DFT results

With PBEsol on HSE06 geometries, we obtain for Os substituting for Ti in tetragonal strontium titanate (charge +3, spin 1/2, about C1 symmetry, nucleus: Os with 6 O at 1.82 to 1.89 Å, part of the defect and with the most spin) (remark: some of the distortion may be the host's own) a N↑ − N↓ in the atom's Voronoi cell of 0.503 electrons. Calculations on Sn(CH3)2(NH2)2 + NH3 → Sn(CH3)(NH2)3 + CH4 (gas-phase protonolysis) with PBE0-D3(BJ)//ωB97X-D3(BJ) yield an enthalpy of reaction at 298 K of -21.4 kJ/mol. Calculations on a C atom (in C2H5O; bonded to 2 H, O and C) of reacted EtOH (split into C2H5O (on Zr) and H (on O)) on clean monoclinic ZrO2(001) slab (coverage = 0.93/nm2) with r2SCAN ΔSCF on r2SCAN+rVV10 geometries (remark: not checked against measurements; the surface is metastable, as it has a lower form; other products may be lower) yield a C 1s core-level shift (CLS) vs. gas-phase EtOH C bonded to 2 H, O and C of -0.70 eV, an initial-state part of the C 1s shift (relative to C bonded to 2 H, O and C in gaseous EtOH) of 0.77 eV and a final-state (screening) part of the C 1s shift (relative to C bonded to 2 H, O and C in gaseous EtOH) of -1.47 eV. Calculations on an O atom (bonded to 2 Ga and 1 Zn at 1.84 to 2.13 Å) in a-InGaZnO4 (cooling rate 3 K/ps) (pristine, quenched model 6) with DFT (r2SCAN) (remark: such values missed their lab check; a learned potential made the glass; the sign means little, as η is near 1) yield a ¹⁷O quadrupole coupling C_Q (eQV_zz/h) of -5.32 MHz and an EFG asymmetry parameter η of 0.93. With HISS, we obtain for an O vacancy with added 2 F near the interface of amorphous HfO2 on amorphous In2O3 (0.6 Å into the amorphous In2O3 from interface 1) (remark: one site in one model; a metastable level in HSE06; involves a charge at which the stack's own anions bond to each other; the same calculation in HSE06 missed its lab check) a (+2/+1) charge transition level above the a-In2O3 VBM of 1.62 eV. With DFT (r2SCAN), we obtain for the Σ5 (310)[001] symmetric tilt grain boundary in CsCl-type NiAl (elongated normal to the grain boundary at 0 K with transverse dimensions constrained, 112-site bicrystal of least width 5.7 Å, boundaries separated by 13 Å, 450 eV plane-wave cutoff, strain based on the clean bicrystal's length, positive values tensile) an axial stress at an applied strain of 15.75% of 21.2 GPa and an axial stress at an applied strain of 21% of 15.9 GPa. With rev-vdW-DF2//r2SCAN+rVV10, we obtain for the etch step (*O)SiF3 + NF3(g) → *ONF2 + SiF4(g) (NF3 breaking the last Si-O back bond; once the site has reacted with 1 HF) on a-SiO2 (4.1 F/nm²) (Si site with initial Si-F bond lengths of 1.56, 1.57 and 1.57 Å and Si-O of 1.61 Å, cleavage of the 1.61 Å bond, 1.45 nm² surface cell) (remark: not checked against measurements; one patch of a glass that a learned potential made; one site of one small amorphous model; the surface is metastable, as it has a lower form) a binding energy of the reactant to the surface (negative if bound) of -0.13 eV, a ΔE_rxn with reactants and products at infinite separation of -0.19 eV, a ΔE_rxn (separated reactants → separated products, best site found) of -0.37 eV and an E(adsorbed products) − E(separated reactants) of -0.42 eV. Calculations on the abstraction reaction of Al(CH3CH(CH3)O)(CH3)2 with Cl in the gas phase, yielding Al(CH3C(CH3)O)(CH3)2 and HCl with ωB97M-V//ωB97X-D3(BJ) yield an enthalpy of reaction at 298 K of -45.6 kJ/mol, a reaction Gibbs free energy (T = 100 °C, p = 1 bar) of -56.0 kJ/mol, a reaction Gibbs free energy (T = 200 °C, p = 1 bar) of -59.1 kJ/mol, a reaction Gibbs free energy (T = 300 °C, p = 1 bar) of -62.2 kJ/mol and a reaction Gibbs free energy (T = 400 °C, p = 1 bar) of -65.4 kJ/mol. Calculations on Co(iPr-dad)2 adsorbed on Si-terminated CoSi2(111) precovered with 0.7 iPr-dad per nm² (1.49 nm² cell, iPr-dad: 1,4-diisopropyl-1,4-diazabutadiene) with optB88-vdW//rev-vdW-DF2 (remark: the same calculation in rev-vdW-DF2 missed its lab check on clean surfaces) yield an adsorption energy (negative values indicate binding) of -1.64 eV and a ΔE_ads relative to the clean surface (positive = weaker adsorption) of 0.06 eV. With HSE06-D3(BJ)//r2SCAN+rVV10, we obtain for the reaction N-SiHCl2* + N → N-SiCl2* + NH (hydrogen abstraction by a radical; following N-H* + SiHCl3 → N-SiHCl2* + HCl; the grafted Si is bonded to one NH of the surface) on β-Si3N4(0001) functionalized with 6.0 NH2 and 6.0 NH per square nanometer (periodic cell with a 1.50 nm² cross section) (remark: not checked against measurements) an E(TS) − E(adsorbed reactants) of 0.49 eV, a TS energy relative to isolated reactants of 0.40 eV, a reverse barrier from the adsorbed products of 0.33 eV and an overall barrier for reaction and desorption, taken as the largest uphill energy difference from any earlier to any later state of 0.49 eV. With r2SCAN on r2SCAN+rVV10 geometries, we obtain for the reaction Si-O + NH3 → Si-NH2 + H-O of one molecule with one Si-O bond in amorphous Y2Si2O7 network (one site chosen for a low-lying TS, bond length 1.61 Å, attacked Si neighbors: 4 O, leaving O neighbors: 1 Si + 2 Y, angles to the bond: 120°, 130°) (remark: barely checked against measurements; a learned potential made the glass; other bonds change too; probably about 0.2 eV too low, to judge by coupled cluster on molecules; the search is unsure in glasses with a metal; includes the molecule's move from another atom, where it may react more easily; the attacked bond doesn't fully break; a higher saddle may lie on the way) a reaction barrier measured from the molecule's most stable state beside the bond of 1.48 eV. Calculations on gaseous YCl3(py) (name: trichloro(pyridine)yttrium) with PBE0-D3(BJ)//ωB97X-D3(BJ) (remark: not checked against measurements) yield an ionization energy without geometry relaxation of 10.02 eV, an IE_ad of 9.41 eV, a vertical EA of 1.02 eV, an adiabatic electron affinity (EA_a) of 1.53 eV and an anion vertical detachment energy of 1.89 eV. Calculations on C on O's site in hexagonal La2O3 (P-3m1) (net spin 1 μB at charge -1 and 0 μB at charge -2) with DD-r2SCAN (remark: the host also self-traps holes; such values missed their lab check) yield a vertical optical emission energy, defect to valence band, charge -2 before capture of 3.50 eV and a vertical excitation energy from the VBM to the defect level, initial charge state -1 of 4.97 eV. With r2SCAN+rVV10, we obtain for the etch step (*Si)2SiCl2 + Br(g) → (*Si)SiBrCl2 + *Si• (Br• breaking the Si-Si back bond; once the site has reacted with 1 Cl2) on silicon (100)-(2×1) with a single chlorine on each dimer atom (lateral cell area of 1.18 nm²) (remark: not checked against measurements; includes the strain of a crowded layer; the path was followed in a higher electronic state; without the halogen atom's spin-orbit coupling) a reaction energy from the separated reactants to the product of -1.93 eV. Calculations on Re substituting for Al in tetragonal Al2SbAs (P-4m2) (ordered alloy) with hybrid DFT (HSE06) yield a nearest-neighbour Re–As distance, charge state +1 of 2.42 Å, a Re displacement from the ideal lattice site, charge state +1 of 0.13 Å, a nearest-neighbour Re–As distance, charge state 0 of 2.42 Å and a Re displacement from the ideal lattice site, charge state 0 of 0.08 Å. Calculations on a Zn atom (bonded to 4 O; 3.13 Å from the defect) at an O vacancy (charge +2; the missing O was bonded to 2 In and 1 Zn; nearest metals Zn at 2.1 Å, In at 2.4 Å, In at 2.8 Å, Zn at 3.1 Å and Zn at 3.1 Å) in amorphous phase of In-Ga-Zn-O with 2:1:3 cation stoichiometry with DFT (r2SCAN) (remark: not checked against measurements; a learned potential made the glass; includes a lasting rearrangement of the glass; without the cell's charged background, about 0.2 eV higher per unit of positive charge; with the core hole its sign may differ) yield an initial-state contribution to the Zn 1s binding energy shift from the average over Zn atoms in the defect-free film of 0.00 eV and an initial-state zinc 1s core-electron binding energy minus that of the same atom without the defect of 0.17 eV.